DFT results

PET-MAD-S 1.6 (machine-learned potential) run on F4 Tl2 Zn1 [I4/mmm] (remark: without LO-TO splitting) finished: top zone-centre optical mode = 383 cm^-1
DFT-HSE06 run on Mg4GaSn, (101) film, about 11 Å thick ({111} on the underlying cubic axes), with Li for the outermost Mg finished: workfunction = 3.64 eV
DFT (LDA) run on Ag3 Ca1 Y5 [Amm2] (remark: doubtful: it includes the strain energy of another functional's geometry) finished: heat of formation = -0.13 eV/atom
r²SCAN+rVV10 run on Pt3 Se10 Sn1 Zr1 [P3m1], Bi_Se (site 7 of 10), 1/30 substitution finished: density of electronic states g(E) within roughly 0.4 eV on either side of the Fermi level = 0.182 states/eV per atom
DFT-r2SCAN run on Ni3 Pt2 Si2 [C2/m] finished: cell parameter a = 8.146 angstrom, b-axis lattice constant = 3.642 angstrom, c-axis length = 6.163 angstrom, mass density = 11.97 g cm⁻³, average nearest-neighbor distance = 2.340 angstrom, conventional-cell β = 109.2 °
DFT-r2SCAN run on LiAgPbMnCl6 [R3] finished: heat of formation = -1.43 eV/atom
DFT-r2SCAN run on Mo3 Ta2 [P4/mmm] finished: heat of formation = -0.18 eV/atom
DD-RSH-CAM run on Cd1 Ga4 O7 [C2/c], Hg_Ga (site 2 of 2), 1/8 substitution (remark: doubtful) finished: computed largest gap near EF = 3.702 eV
BEEF-vdW run on Al5 As6 Ga3 Sb2 [R3m] finished: computed E_LUMO − E_HOMO = 0.000 eV
PBEsol+DMFT run on Co1 La4 Te2(100) [I4/mmm], 4.8 Å thick layer finished: largest persistent d-electron local moment in the paramagnet = 0.072 Bohr magnetons, largest instantaneous d-electron local moment = 1.415 Bohr magnetons, mass enhancement factor = 1.022
PET-MAD-S 1.6 (machine-learned potential) run on P3 Te4 Y8 Zn1 [R-3m], neutral V_Y (next to 3 P and 3 Te), 32-atom supercell, referenced to the pure elements finished: defect formation enthalpy ΔHf = 3.16 eV
DFT-r2SCAN run on B4 Sc1(100) [P4/mbm], 13.8 Å thick layer finished: density of electronic states g(E) within roughly 0.2 eV on either side of the Fermi level = 0.185 states/eV per atom